Calculated properties

* Zn$_2$Sn$_2$Sb$_3$P (space group P1): DFT-r2SCAN ΔH$_{mix}$ relative to ZnSnSb$_2$ (I$\bar{4}$2d) and ZnSnP$_2$ (I$\bar{4}$2d) 22.96 meV atom⁻¹
* Al$_4$In$_4$Sb$_5$As$_3$ (space group P3m1): DFT-PBE unit-cell parameter a 4.411 Å, unit-cell edge length c 29.14 Å
* Bi$_4$I$_3$Br (space group Cm), Si dopant on a Bi site (SiBi) (site 3 of 4), substitution level 1/12: PBE+D3(BJ) (remark: doubtful) substitutional energy 1.4 eV
* yttrium orthoaluminate(11$\bar{2}$0) slab (space group R$\bar{3}$c), film 5.3 angstroms in thickness: PBE0@PBE theoretical direct band gap 6.296 eV
* Sn$_6$Ge$_5$Si (space group P1), neutral Ge vacancy (VGe) (site 4 of 5), 24-atom host supercell, chemical potentials taken from the elemental phases: r2SCAN+rVV10 (remark: doubtful: it includes the strain energy of another functional's geometry) E$_{form}$ 2.6 eV
* kochkarite (PbBi$_4$Te$_7$), neutral Te vacancy (VTe) (site 3 of 4), calculated in a cell of 36 atoms: HSE06@PBE theoretical largest gap near E$_F$ 0.564 eV, theoretical energy gap between occupied and unoccupied states 0.564 eV; vs measured: undoped PbBi4Te7 (P-3m1): band gap = 0.2 eV
* Al$_2$NP (space group R3m), neutral O interstitial (O$_{i}$), (0001) biaxial strain ε = -1.5% (indexed on the ordered crystal's axes), 28 atoms per cell, elemental reference states: SevenNet-0 (machine-learned potential) E$_{form}$ -2.3 eV
* SeS2 (space group C2): MACE-MPA-0+D3(BJ) (machine-learned potential) (remark: doubtful: it relaxed to a cell whose proportions differ from the given one's by over 8%) atomic volume 27 Å3/atom